Computed values

We ran r²SCAN on a Ga atom (bonded to 4 O; 2.33 Å from the defect) at interstitial H (charge -1; as a hydroxyl; nearest metals Ga at 2.3 Å, In at 2.4 Å, Ga at 2.4 Å, Ga at 2.6 Å and In at 3.0 Å) in glassy InGaZnO4 (remark: such values missed their lab check; a learned potential made the glass; metals trap two of the electrons, and in HSE06 such forms are almost never as stable as charge +1; includes a lasting rearrangement of the glass; the sign means little, as η is near 1) and found that its ⁷¹Ga NMR quadrupolar coupling parameter C_Q is 25.6 MHz and its EFG tensor asymmetry is 0.92.